Calculated properties

An O atom (neighbours Zn at 1.96 Å (which has 4 O), Zn at 2.03 Å (4 O), In at 2.08 Å (3 O), Zn at 2.22 Å (5 O); 3.09 Å from the defect) at an O vacancy holding one H (charge +1; as H on metal; the missing O was bonded to 1 In, 1 Ga and 1 Zn; nearest metals In at 2.0 Å, Zn at 2.0 Å, Ga at 3.4 Å, In at 3.6 Å and Zn at 4.1 Å) in amorphous InGaZnO4 of low density (4.75 g/cm³) was studied in LAK ΔSCF on r2SCAN geometries (remark: not checked against measurements; a learned potential made the glass; without the cell's charged background, about 0.2 eV higher per unit of positive charge), where its O 1s core-level binding energy shift relative to the O average in the defect-free film equals 0.27 eV. The Sn–Mg complex (Sn_Hf–Mg_Hf) in monoclinic hafnium oxide [P2_1/c] (charge 0, atom: O with 1 O at 1.49 Å, 1 Mg at 2.06 Å and 1 Hf at 2.20 Å, 2.1 Å from the defect) was studied in r2SCAN ΔSCF (remark: such values missed their lab check), where its O 1s core-level shift relative to the same site in the perfect crystal equals 2.11 eV, its O 1s core-level binding energy shift relative to the average over O sites in the perfect crystal equals 1.87 eV, its initial-state term of ΔEB(O 1s) (defective minus perfect crystal, same site) equals 1.96 eV and its ΔEB(O 1s) due to final-state effects (vs. the same site in the pristine host) equals 0.15 eV. Within HSE06 ΔSCF on r2SCAN+rVV10 geometries, an O atom (in C7H19HfN2O; bonded to C and Hf; accepting an H bond from O) of the adsorbed product of the step O-Hf(NEtMe)3* + MeOH → O-Hf(NEtMe)2(OMe)* + HNEtMe (earlier: Hf(NEtMe)4 binds at O-H and loses NEtMe as HNEtMe) on α-cristobalite SiO2(101) surface with 4.9 single silanol groups per nm² (adsorbate coverage of 0.61 per nm²) (remark: not checked against measurements; the product may have lower forms) is found to have an O 1s core-level shift (CLS) with respect to O bonded to H and C in gas-phase MeOH of -2.32 eV. Within PBEsol ΔSCF on r2SCAN geometries, vanadium (V, which isn't a vacancy) on Ga's site in β-Ga2O3 [C2/m] (charge +2, on the Ga site with 4 O at 1.84 to 1.87 Å, atom: O with 1 V at 1.73 Å and 1 Ga at 2.11 Å, 1.7 Å from the defect) (remark: such values missed their lab check) is found to have an O 1s core-level shift relative to the same site in the perfect crystal of 0.93 eV and an O 1s core-level binding energy shift relative to the average over O sites in the perfect crystal of 1.04 eV. Within HSE06 ΔSCF, an O atom (bonded to 1 H at 0.96 Å, 1 Zn at 2.14 Å and 2 Hf at 2.15 to 2.76 Å; bonded to the added H; 1.0 Å into the amorphous HfO2 from the interface) at interstitial H (charge +1; 0.2 Å into the amorphous HfO2 from the interface) in a stack of a-HfO2/a-In3GaZn2O8 stack (remark: atoms' shifts narrowly missed their lab check; one small model of the interface) is found to have an O 1s BE shift vs. the same atom without the defect of 2.49 eV.